Simulation summary

## SrCa4CdSe6 (space group C2/m)
DFT-r2SCAN results
shortest center-to-vertex distance in the Se coordination polyhedron: 2.819 Å
longest Se bond length in the first coordination shell: 3.098 Å

## Cu2CdGeSe3Te (space group Cm)
DFT-r2SCAN results
shortest center-to-vertex distance in the Se coordination polyhedron: 2.410 Å
longest Se bond length in the first coordination shell: 2.683 Å

## monoclinic Hf2TiS5Se (space group Cm)
r2SCAN+D3(BJ) results
shortest center-to-vertex distance in the Se coordination polyhedron: 2.580 Å
longest Se bond length in the first coordination shell: 2.646 Å

## cubic PdSe2 (space group Pa-3), +2.25% (001) biaxial strain
DFT-PBEsol results
remark: doubtful: the k-mesh, or the interpolation on it, may be too coarse
shortest center-to-vertex distance in the Se coordination polyhedron: 2.449 Å

## monoclinic ScSb2Se2S2Br (space group C2/m)
r2SCAN+D3(BJ) results
shortest center-to-vertex distance in the Se coordination polyhedron: 2.677 Å
longest Se bond length in the first coordination shell: 2.701 Å

## Mg8SeSTe6 (space group Pm)
DFT-HSE06 results
shortest center-to-vertex distance in the Se coordination polyhedron: 2.584 Å
longest Se bond length in the first coordination shell: 2.586 Å

## monoclinic Cu2HgSnSe3Te (space group Cm)
DFT-r2SCAN results
shortest center-to-vertex distance in the Se coordination polyhedron: 2.410 Å
longest Se bond length in the first coordination shell: 2.708 Å

## tetragonal Rb2SeCl4IBr (space group I4mm), +2.25% shear deformation between [100] and [001]
DFT-r2SCAN results
shortest center-to-vertex distance in the Se coordination polyhedron: 2.422 Å
longest Se bond length in the first coordination shell: 2.760 Å

## monoclinic Ta2Se3 (space group P21/m)
DFT-r2SCAN results
shortest center-to-vertex distance in the Se coordination polyhedron: 2.514 Å
longest Se bond length in the first coordination shell: 3.073 Å

## Se (space group C2/m)
r2SCAN+D3(BJ) results
shortest center-to-vertex distance in the Se coordination polyhedron: 2.157 Å
longest Se bond length in the first coordination shell: 2.160 Å

## monoclinic Ag2InGaSe2Te2 (space group C2)
DFT-HSE06 results
shortest center-to-vertex distance in the Se coordination polyhedron: 2.445 Å
longest Se bond length in the first coordination shell: 2.740 Å

## monoclinic CdHgSeTe (space group Pm)
DFT-r2SCAN results
shortest center-to-vertex distance in the Se coordination polyhedron: 2.676 Å
longest Se bond length in the first coordination shell: 2.730 Å